Calculated properties

GaInAsSb in P3m1, trigonal, +1.5% biaxial strain in (0001), no Poisson relaxation / PBE / strain energy per atom 4.508 meV/atom / mean in-plane stress σ∥ (positive = tensile) 1.551 GPa
W3MoO12 in P4/mmm, tetragonal, biaxial ε∥ = -1.2%, (110) plane / PBEsol / theoretical direct gap Eg,dir 0.218 eV
GaAl2BN4 in P-6m2, hexagonal / PBEsol+D3(BJ) (remark: doubtful: it includes the strain energy of another functional's geometry) / formation energy per atom -0.31 eV atom⁻¹
ZrSi5C2Ge4 in Pm, monoclinic / optB88-vdW / formation energy per atom 0.15 eV atom⁻¹